Simulation summary

Task: estimate the DFT (r2SCAN) result for CaYAu2Si2 [P-6m2].
Answer: compression modulus 66 GPa